Computed values

Crystal & Space group & System & Method & Remark & Result \\
\hline
methylated amorphous SiO2 (a model of SiOCH), with 2.8 Si-CH3 and 1.4 OH per nm², carrying the product of O-H* + Ru(dmbd)(CO)3 → O-Ru(CO)3(dmbd·H)* & - & reaction Ru(CO)3(dmbd·H)* + H2 → RuH(CO)3* + dmbd·H2, simulation cell cross-section 1.45 nm² & r²SCAN+rVV10 & one patch of a glass that a learned potential made; the slab may have a lower form & H–C separation at the saddle point for the bond that forms 1.55 angstrom; Ru–H separation at the saddle point for the bond that forms 1.70 angstrom; transition-state distance of the cleaved H-H bond 1.06 angstrom; Ru–C separation at the saddle point for the bond that breaks 2.36 angstrom; lower bound on ν$_{imag}$ of the transition state 946 cm^-1; ZPE correction to the transition-state energy, relative to the separated reactants 0.09 eV \\
cubic CoSi$_2$ & No. 225 & freestanding 1.53-nm-thick (111)-oriented thin film, 15 atomic layers thick, terminated on each side by Si 0.77 Å above the next Co plane before relaxation, current in the [1$\bar{2}$1] direction at 300 K & PBEsol on rescaled r²SCAN geometries & not checked against measurements & ballistic electrical conductance per unit transverse length 15.4 G₀/nm; ballistic Landauer conductance per cross-sectional area G/A 0.779 ×10¹⁵ S/m²; (G$_{bal}$/A)/(G$_{bal}$/A)_bulk 0.952; conductivity relative to bulk at the same constant relaxation time 0.794 \\
gas-phase dissociative electron attachment e⁻ + InMe(SMe) → In(SMe)⁻ + CH3 & - & - & PBE0-D3(BJ)//ωB97X-D3(BJ) & not checked against measurements & thermodynamic threshold (T = 0 K) 0.37 eV \\
hexagonal WC & No. 187 & Co$_{W}$ & optB86b-vdW on r²SCAN geometries & - & atomic magnetic moment of cobalt 0.0 μ_B \\
F_O at the 90° head-to-tail (101) DW in tetragonal PbTiO$_3$ & - & defect at (0.5, 0, 0.5) in the nonpolar prototype cell, charge +1, areal density on the wall of 1 per 89 Å² & r²SCAN+rVV10 & not checked against measurements; a lower bound & total barrier to moving the same area of domain wall with no defect present 0.043 eV \\
cubic Rh & No. 225 & isotropic in-plane tensile strain, (100) orientation, out-of-plane lattice spacing optimized & r²SCAN & run without spin, though a magnetic state lies lower at the highest stress & strain energy E$_s$ at biaxial strain ε = 0.8% 2.5 meV per atom; strain energy E$_s$ at biaxial strain ε = 2% 15.1 meV per atom; strain energy E$_s$ at biaxial strain ε = 4% 55.8 meV per atom; strain energy E$_s$ at biaxial strain ε = 6% 116.0 meV per atom \\
Al (fcc) Sigma 21 (541)/[$\bar{1}$11] symmetric tilt grain boundary & - & - & PBEsol & the same calculation in r2SCAN missed its lab check & grain boundary formation energy 0.503 J/m2 \\
*CH$_3$NH → *CH$_3$ + *NH on the Al-terminated (110) facet of Al$_3$Ta & - & - & optB88-vdW//rev-vdW-DF2 & the same calculation in rev-vdW-DF2 missed its lab check; the program warned about an electronic state & E$_a$ from the adsorbed reactant 1.98 eV \\
aqueous cleavage of the Sn-O bond of Sn(CH3)(OH)2-OSn(OH)2CH3 (a cluster model of a tin-oxo resist) by HF2⁻ with NH4⁺ & - & microsolvated by 3 additional H2O, c(preassociated etchant) = 1 mol/L, entering ligand first adds to the metal center & PBE0-D3(BJ)/SMD//B3LYP-D4 & this method missed its lab check; includes the metal's uptake of water; the metal may hold too few waters; forms with a further bridge, which can be much lower, were left out & Gibbs free energy of the third intermediate (bond intact, new non-water ligand on the metal) relative to the separated reactants at 25 °C -31.6 kJ mol⁻¹; G(TS4) − G(separated reactants) for Sn-O cleavage at 25 °C -19.7 kJ mol⁻¹; Gibbs energy ΔG of the post-reactive complex relative to the reactants at infinite separation (25 °C) -33.9 kJ mol⁻¹ \\
tetragonal (P42/nmc) HfO2 with Y on 3.12% of the cation sites and F on 1.56% of the anion sites & - & stress-free, one quasi-random Hf31YO63F cell & r²SCAN+rVV10 & - & cell volume divided by the number of cation sites 33.18 Å^3 \\
wurtzite-structure AlN containing 25 at.% calcium and 25 at.% hafnium relative to total cations & - & zero pressure, one Al$_{24}$Ca$_{12}$Hf$_{12}$N$_{48}$ SQS & r²SCAN & - & c-axis longitudinal acoustic velocity with piezoelectric stiffening 6.22 km s⁻¹ \\
gaseous CrO2 & - & name: chromium dioxide & B2GP-PLYP-D3(BJ)//ωB97X-D3(BJ) & the singlet is spin-contaminated, so the true gap is probably about twice this; spin-contaminated & S–T gap E$_{singlet}$ − E$_{triplet}$ (without ZPVE) 0.22 eV \\
one F atom replacing one O atom in amorphous In-Zn oxide (In:Zn atomic ratio 1:5) & - & O site, d(O–Zn) = 1.95, 1.96, 1.96, 2.01 Å in the pristine structure & HSE06 (relaxed in HSE06) & a learned potential made the glass; not checked against measurements; one site in one model; includes a lasting rearrangement of the glass & E$_c$ − ε(+/-) -1.33 eV \\
isolated neutral Ga–Cd diatomic system & - & lowest-energy state found, classical scattering from the repulsive branch, as a function of c.m. collision energy & scalar-relativistic PBE0 & not checked against measurements & σ$_{MT}$(E = 100 eV) 4.46 Å²; σ$_{MT}$(E = 300 eV) 2.86 Å²; σ$_{MT}$(E = 1000 eV) 1.55 Å²; σ$_{MT}$(E = 3000 eV) 0.821 Å² \\
the coincidence interface of RuAl(110) with Al-terminated α-Al2O3(0001) & - & matched at 8:5 surface cells, rotated by 0°, Al2O3 strained by 2.3% and 0.3% & r²SCAN & this method missed its lab check; an idealized interface; a lower structure may exist; the conductor's atoms have changed the termination; the interface was relaxed in a higher electronic state & work of adhesion 1.97 J/m2 \\
diffusion of the Ir self-interstitial along the Σ3 (112)[1-10] symmetric tilt grain boundary in CsCl-type IrAl & - & - & PBEsol & not checked against measurements & E$_m$ along [1$\bar{1}$0] 1.02 eV; E$_m$ along [11$\bar{1}$] 1.37 eV; minimum migration barrier over directions, relative to the bulk value 0.41 eV; migration barrier in the easiest direction minus the bulk's, plus the segregation energy -2.29 eV \\
amorphous In-Ga oxide (In:Ga = 1:5) & - & Ga atom (with a share of the trapped electrons; neighbours O at 1.86, 1.88 and 1.91 Å; nearest metal Ga at 2.43 Å; 3.22 Å from the defect) at an O vacancy holding one H (charge -1; as H on metal; the missing O was bonded to 3 Ga; nearest metals Ga at 1.9 Å, Ga at 2.0 Å, Ga at 2.6 Å, Ga at 3.2 Å and Ga at 3.4 Å) & r²SCAN & a learned potential made the glass; metals trap two of the electrons, and in HSE06 such forms are almost never as stable as charge +1 & change in s-orbital occupation in the atomic sphere relative to the same atom in the defect-free structure 0.11 \\
LaF$_3$(0001) & - & reaction La* + 3 F* + Sn(acac)2(g) → La vacancy + LaF2(acac)(g) + SnF(acac)(g) at a top La atom (originally bonded to 9 F), 1.33 nm^2 surface supercell & RPBE//r²SCAN+rVV10 & r2SCAN+rVV10 missed its lab check on which materials etch & overall reaction energy, normalised to the number of atoms removed 2.24 eV \\
SiH4 adsorbed on bare α-Al2O3(0001) & - & coverage 0.73 per nm², intact & HSE06-D3//r²SCAN+rVV10 & not checked against measurements; at best metastable, as a reacted form is lower in r2SCAN+rVV10 & E$_{ads}$ (negative for stable adsorption) -0.64 eV \\
interstitially incorporated Li in amorphous AlN & - & q = +1, E$_F$ = E$_g$/2 above the VBM, average of the lowest-energy sites of all cells & PBEsol on r²SCAN geometries & not checked against measurements; a learned potential made the glass & incorporation energy with respect to bulk Li -0.89 eV; solution energy relative to an isolated Li atom -2.57 eV \\
amorphous HfO$_2$ with 6.7×10¹⁴ OH/cm² & - & reaction O-H* + HfCp2Cl2 → O-Hf(C5H5)2Cl* + HCl (HfCp2Cl2 = dichlorobis(cyclopentadienyl)hafnium) at a full inhibitor layer of butanethiol (bound by BuSH + OH* → C4H9S* + H2O; 3.3 per nm²), lateral cell area 1.19 nm², under 10 Pa of gas & transition-state theory on ωB97M-V//r²SCAN+rVV10 & not checked against measurements; from a constrained structure, not a true saddle; one patch of a glass that a learned potential made; the products lie above the transition state; the top may be a constrained point on the way into the layer; with estimated vibrations & log10[k(250 °C)/s⁻¹] for the adsorbed precursor state reacting -4.2 \\
gas-phase ion-pair formation e⁻ + Se(NH2)(NEtMe) → Se(NEtMe)⁺ + NH2⁻ + e⁻ & - & - & PBE0-D3(BJ)//ωB97X-D3(BJ) & not checked against measurements & thermodynamic threshold (T = 0 K) 9.23 eV \\
antipolar orthorhombic (Pbca) ZrO$_2$ with Ge on 3.12% of cation sites and uncompensated O vacancies on 3.12% of O sites & - & zero pressure, one Zr$_{31}$GeO$_{62}$ SQS & r²SCAN+rVV10 & - & cell volume divided by the number of cation sites 33.66 Å^3 \\
Ge(O)H → GeH + O (gas phase) & - & - & ωB97M-V//ωB97X-D3(BJ) & not checked against measurements & 0 K bond dissociation energy 4.42 eV \\